{"formula": "PdPtSi", "sg": "I-4m2", "xc": "DFT-PBE", "shear modulus [GPa]": 45, "Young's modulus [GPa]": 126}
{"formula": "AlGaSc2", "sg": "Cmcm, No. 63", "xc": "DFT-r2SCAN", "formation energy [eV/atom]": -0.57}